Simulation summary

With r2SCAN+rVV10, we obtain for the etch step F2(g) → F (on the site's neighbour H) + F (on the site's own Si), with the surface's Si-H parted, which frees HF (the first reaction of F2 near the Si-Si back bond of (*Si)(*SiH)2SiH) on H/Si(110) at a coverage of one H on every top-layer Si atom (periodic slab with a lateral area of 1.25 nm²) a ZPE correction to the reaction energy (separated reactants → product) of 0.07 eV.
Calculations on the reaction SiH2CH3* → SiH2* + CH3* (decomposition of an adsorbed fragment; the group's CH3 moves to a surface Si atom that is three or more bonds from its site, and its Si atom bonds to a surface Ge atom that is two bonds from its site) at the two atoms of one dimer (Si-SiH2CH3 and Si-H) on otherwise clean Si0.5Ge0.5(001)-2×1, strained to the lattice of Si (−2.0%) (2.36 nm² cell) with r2SCAN+rVV10 (remark: a state with two lone dangling bonds may have a lower, spin-polarized form; one random arrangement of the alloy) yield a zero-point vibrational contribution to the energy of reaction of 0.00 eV.